First-principles data

crystal & symmetry & system & functional & remark & [E(slab + n O) − E(slab) − (n/2) E(O2)]/n without ZPE [eV] \\
\hline
CuAl2 & I4/mcm & free-standing 1.1 nm thick (100) film, 11 atomic layers, both faces Al-terminated and cut 1.09 Å above the next Al layer, with 3.5 O atoms/nm² adsorbed in an ordered layer on the top face & RPBE on rescaled r2SCAN geometries & not checked against measurements; partly reconstructed from the ideal cut & -3.78 \\
TaP & #109 & free-standing (001) slab, 0.57 nm thick,, 4 atomic layers thick, inequivalent surfaces, Ta-terminated top covered by an ordered oxygen overlayer at 9 atoms nm⁻² & PBEsol on rescaled r2SCAN geometries & not checked against measurements & -4.74 \\
Pt & #225 & free-standing (111) slab, 0.68 nm thick,, 3 atomic planes, ordered array of 7.5 O adatoms per nm² on the upper surface & GGA-PBEsol & not checked against measurements & -1.28 \\